Calculated properties

Q: What does PBEsol give for a 2D form of MoO3 (molybdenum trioxide)?
A: The lattice constant a is 3.664 Å, the lattice constant b is 3.876 Å and the height between the outermost atoms is 6.229 Å.

Task: estimate the r2SCAN result for W(Hf) in epsilon-hafnium dihydride in I4/mmm (1 out of 16).
Answer: lattice constant a 3.428 Å, lattice constant c 4.324 Å, mean distance from the doped site to its 8 nearest neighbours 1.939 Å and change in volume per atom -1.091 %

Q: What does PBE give for VInB2O6 in R-3?
A: The lattice constant a is 4.776 Å and the lattice constant c is 15.22 Å.

Q: What does PBE give for Cl substituting for Te in ZnTe in I-4m2 (under +1.2% of biaxial strain in the (001) plane, 12.5% Cl)?
A: The lattice constant a is 4.423 Å, the lattice constant c is 6.053 Å, the mean distance from the doped site to its 4 nearest neighbours is 2.682 Å and the change in volume per atom is -0.182 %.

Q: What does PBE give for HfZrCN in P4/mmm?
A: The lattice constant a is 3.270 Å and the lattice constant c is 4.617 Å.

Q: What does PBE give for ordered Sn0.25Ge0.375Si0.375 in P1?
A: The lattice constant a is 4.155 Å, the lattice constant b is 7.178 Å and the lattice constant c is 7.203 Å.

Q: What does PBEsol give for C substituting for As (next to 2 Al, 2 Ga and 2 Sc) in ScGaAl2As4 in I4/mmm (1 in 16)?
A: The lattice constant a is 5.277 Å, the lattice constant c is 10.68 Å, the mean distance from the doped site to its 6 nearest neighbours is 2.195 Å and the change in volume per atom is -2.225 %.

Q: What does PBE give for In substituting for Hg (site 2 of 3) in HgZnS2 in P3m1 (1 in 9)?
A: The lattice constant a is 4.028 Å, the lattice constant c is 20.22 Å, the mean distance from the doped site to its 4 nearest neighbours is 2.524 Å and the change in volume per atom is 0.934 %.

Task: estimate the r2SCAN result for Sn(Sb) (site 1 of 3) in a sheet of BiSb3Se6 (1 out of 6).
Answer: lattice constant a 4.062 Å, lattice constant b 7.080 Å, height between the outermost atoms 6.960 Å, mean distance from the doped site to its 6 nearest neighbours 2.885 Å and change in area per atom -0.081 %

Q: What does LDA give for Fe7Co in Im-3m?
A: The lattice constant a is 5.513 Å.

Q: What does r2SCAN give for CaZrO3 (calcium zirconate) in I4/mcm?
A: The lattice constant a is 5.662 Å, the lattice constant c is 8.249 Å, the density is 4.504 g/cm³, the mean distance to the nearest neighbour is 2.160 Å and the mean distance from Ca to its 12 nearest neighbours is 2.882 Å.
Experiment gives CaZrO3 (perovskite type, Pnma) a density of 4.621 g/cm³ (X-ray cell volume).

Task: estimate the r2SCAN result for TiTaSi4 in F222.
Answer: lattice constant a 4.792 Å, lattice constant b 8.297 Å and lattice constant c 8.570 Å

Task: estimate the PBE result for C(N) in Fe3N (triiron nitride) in P6322 (1 out of 6).
Answer: lattice constant a 4.657 Å, lattice constant c 4.314 Å, mean distance from the doped site to its 6 nearest neighbours 1.915 Å and change in volume per atom 0.118 %

Q: What does PBE give for KAgGeF6 in F-43m?
A: The lattice constant a is 8.577 Å.

Q: What does PBE+D3(BJ) give for Cl substituting for Te (site 3 of 3) in SbTe in P-3m1 (1 in 18)?
A: The lattice constant a is 4.289 Å, the lattice constant c is 23.33 Å, the mean distance from the doped site to its 6 nearest neighbours is 3.238 Å and the change in volume per atom is -0.247 %.

Task: estimate the r2SCAN result for InAlSbAs in P3m1.
Answer: lattice constant a 4.304 Å and lattice constant c 7.170 Å